First-principles data

clean TiN(100) surface, surface Ti atom (bonded to 5 N, and to Cl of the adsorbate; 0.1 Å below the adsorbate-free surface's top heavy atom; one of 3 alike) beside reacted SiHCl3 (split into Cl2HSi (on Ti) and Cl (on Ti)), adsorbate coverage of 0.86 per nm² / PBEsol ΔSCF on r²SCAN+rVV10 geometries (remark: its lab check passed, but had no case like this; other products may be lower) / Ti 2p3/2 CLS relative to the substrate component: 0.19 eV
bare TiSi2 (001) substrate (C54 phase), surface Ti atom (bonded to 7 Si, and to N of the adsorbate; level with the adsorbate-free surface's top heavy atom) beside intact adsorbed aniline, adsorbate coverage of 0.64 per nm² / RPBE ΔSCF on r²SCAN+rVV10 geometries (remark: its lab check passed, but had no case like this; the thin slab distorts; the surface is metastable, as it has a lower form; a bond of the surface opens) / Ti 2p3/2 CLS relative to the substrate component: 0.52 eV